DFT results

## H/TiSi(210) (atomic adlayer, Si-terminated substrate, b < c < a), simulation cell of 0.97 nm² in the surface plane
optB88-vdW//rev-vdW-DF2 results
remark: not checked against measurements
E_form per adsorbate (mean, 14.4 nm⁻², H2(g) reference): -0.09 eV
E_form per adsorbate (mean, 16.4 nm⁻², H2(g) reference): -0.08 eV
E_form per adsorbate (mean, 20.5 nm⁻², H2(g) reference): -0.06 eV
E_form per adsorbate (mean, 23.6 nm⁻², H2(g) reference): -0.05 eV

## adlayer of atomic Mo on Mo/N-terminated β-Mo2N(001), simulation cell of 1.08 nm² in the surface plane
optB88-vdW//rev-vdW-DF2 results
remark: not checked against measurements
mean energy of formation per adsorbate from Mo(s) at 0.9 per nm²: 1.96 eV

## an adlayer of CHC on Al-terminated RuAl(100), 1.07 nm² cell
optB88-vdW//rev-vdW-DF2 results
remark: not checked against measurements
mean formation energy per adsorbate at 0.9 per nm², against CH4(g) and H2(g): 3.39 eV
mean formation energy per adsorbate at 1.9 per nm², against CH4(g) and H2(g): 3.38 eV
mean formation energy per adsorbate at 3.7 per nm², against CH4(g) and H2(g): 3.41 eV
mean formation energy per adsorbate at 5.6 per nm², against CH4(g) and H2(g): 3.46 eV
mean formation energy per adsorbate at 7.4 per nm², against CH4(g) and H2(g): 3.50 eV
mean formation energy per adsorbate at 8.4 per nm², against CH4(g) and H2(g): 3.57 eV

## O adatom layer on CoAl(110) terminated by both Al and Co atoms, simulation cell of 0.91 nm² in the surface plane
RPBE//rev-vdW-DF2 results
remark: not checked against measurements; may include the slab's own magnetism
E_form per adsorbate (mean, 11.0 nm⁻², O2(g) reference): -2.77 eV